Simulation summary

* MnRu2Se5 (manganese ruthenium selenide) [Pca2_1]: r2SCAN+rVV10 maximum local magnetic moment 4.14 μB, magnetization 0.00 T, E(lowest non-FM order) − E(FM) -206 meV per magnetic atom
* NiCoTe3 (nickel cobalt telluride) [P312]: r2SCAN+rVV10 (remark: the magnetic order is undecided) maximum local magnetic moment 0.32 μB, magnetization 0.02 T, magnitude of the spin polarization at the Fermi level 10 %, E(lowest non-FM order) − E(FM) 4 meV per magnetic atom
* MoOF [Pmn21]: r2SCAN+U maximum local magnetic moment 1.63 μB, magnetization 0.00 T, E(lowest non-FM order) − E(FM) -37 meV per magnetic atom
* Nb2VO5 (niobium vanadium oxide) [C2/m]: r2SCAN+U maximum local magnetic moment 1.85 μB, magnetization 0.00 T, E(lowest non-FM order) − E(FM) -4 meV per magnetic atom
* Ca-Nd-Ni compound CaNdNi6 [P4/mmm]: r²SCAN (remark: 4f moments left out; the magnetic order is undecided) maximum local magnetic moment 0.50 μB, magnetization 0.00 T, magnitude of the spin polarization at the Fermi level 0.00 %, E(lowest non-FM order) − E(FM) -2 meV per magnetic atom
* Li4Hf2TiS6 (lithium hafnium titanium sulfide) [P2_1/m]: r²SCAN (remark: the magnetic order is undecided) maximum local magnetic moment 0.83 μB, magnetization 0.06 T, magnitude of the spin polarization at the Fermi level 45 %, E(lowest non-FM order) − E(FM) 4 meV per magnetic atom
* Ca2MnFeO5 (calcium manganese iron oxide) [Pnma]: r2SCAN+U maximum local magnetic moment 3.67 μB, magnetization 0.00 T, E(lowest non-FM order) − E(FM) -115 meV per magnetic atom
* Ba2MgIrO6 (barium magnesium iridium oxide) [R-3m]: r²SCAN maximum local magnetic moment 1.13 μB, magnetization 0.00 T, E(lowest non-FM order) − E(FM) -41 meV per magnetic atom
* Fe3Ni2Si3 (iron nickel silicide) [P6_3/mcm]: r²SCAN maximum local magnetic moment 2.30 μB, magnetization 0.00 T, magnitude of the spin polarization at the Fermi level 0.00 %, E(lowest non-FM order) − E(FM) -23 meV per magnetic atom
* V-Zn-Sn compound V6ZnSn [R-3m]: r²SCAN maximum local magnetic moment 1.96 μB, magnetization 0.00 T
* epsilon-Fe5Al8: r²SCAN maximum local magnetic moment 2.39 μB, magnetization 0.00 T, magnitude of the spin polarization at the Fermi level 0.00 %, E(lowest non-FM order) − E(FM) -31.1 meV per magnetic atom
* MnZr3N5 [C2/m]: r²SCAN (remark: the magnetic order is undecided) maximum local magnetic moment 3.34 μB, magnetization 0.08 T, magnitude of the spin polarization at the Fermi level 48 %, E(lowest non-FM order) − E(FM) -43 meV per magnetic atom